Computed values

Formula & Method & Energy from the start [eV] \\
\hline
Si: silicon with 1 C, 1 O and 1 H added, in charge state −1, structure 56c42f & PBEsol & -1.83 \\